Simulation summary

Within DFT-r2SCAN, monoclinic MgGa2TiO6 in P2/c is found to have a net magnetization of 0.0 μB per atom.

Within r2SCAN+rVV10, monoclinic Bi2O2(SO4) in C2/c is found to have a theoretical direct band gap of 3.56 eV.

Within DFT-r2SCAN, orthorhombic Ba2Sc2Se5 in Ima2 is found to have a theoretical bandgap of 1.5 eV.

Ta4Ge in Pnnm was studied in DFT-r2SCAN, where its density equals 15.16 g/cm³, its E_hull (compound itself excluded from the hull) equals 101 meV per atom, its atomization energy per atom equals 7.30 eV atom⁻¹ and its electronic density of states at the Fermi level N(EF) equals 0.82 per eV per atom.

Within DFT-r2SCAN, monoclinic Al2ZrO5 in C2/c is found to have a density of 4.09 g/cm³, an E_hull (compound itself excluded from the hull) of 170 meV per atom and an atomization energy per atom of 6.69 eV atom⁻¹.

hexagonal ScFeC2 in P6_3/mmc (double counting: fixed, bands: pbesol, kelvin: 600) was studied in PBEsol+DMFT at 600 K with a fixed double counting, where its minimum of the magnetic-ion character at the VBM and at the CBM (DMFT, 0 if gapless or if the gap is set by a wide band) equals 0.00 %.

Within DFT-r2SCAN, monoclinic Co5Ge in P2_1/m is found to have an atomic volume of 11 Å³ per atom.

Within diffusion Monte Carlo on cohesion (with LDA's fixed nodes, against r2SCAN), Cs2IF in P4/nmm is found to have a DMC correction to the cohesive energy of 0.06 eV atom⁻¹.